Q: What does r2SCAN+U shifted to the HSE06 gap give for Ti<sub>2</sub>WO<sub>6</sub> (C2/m)?
A: The n(0) is 2.87, the optical dielectric constant is 8.23, the refractive index at 589 nm is 2.38, the birefringence Δn at long wavelengths is 0.118, the 589 nm birefringence is 0.329 and the absorption threshold for vertical transitions at α = 1 μm⁻¹ is 0.96 eV.